1. Li4FeAs2 (Immm): SOGGA density of states within about 0.2 eV of the Fermi level 0.536 states/eV per atom, spin polarisation near the Fermi level -43.04 %, largest spin moment on one atom 2.774 μB
2. K2CdSnCl6 (R3): PBEsol (remark: without LO-TO splitting) highest zone-center phonon frequency 253 cm-1
3. CuCdAlS3 (Cm): SevenNet-l3i5 (machine-learned potential) volume 21.0 Å³/atom
4. Ca2PbI6 (P-31m): HSE06+D3 elastic constant C33 10.16 GPa, elastic constant C44 2.82 GPa, Poisson's ratio (Hill average) 0.267